First-principles data

When a Lu atom occupying an Y lattice site in hexagonal La3Y (P6_3/mmc, No. 194) (on 1 of 6 sublattice sites) is calculated with PW91, the electronic DOS in a window of about ±0.4 eV centered on the Fermi energy is 1.772 states/eV per atom.